| compound | space group | system | method | remark | activation energy of diffusion at a fixed vacancy concentration [eV] |
|---|---|---|---|---|---|
| trigonal W2C | P-31m, #162 | vacancy-mediated Rh diffusion, W-site substitutional–vacancy pair, vacancy also on the W site | optB86b-vdW on r2SCAN geometries | the same calculation in r2SCAN missed its lab check | 2.57 |
| cubic HfC | Fm-3m, #225 | vacancy-mediated Ru diffusion, C-site substitutional–vacancy pair, vacancy also on the C site | DFT-r2SCAN | this method missed its lab check | 2.30 |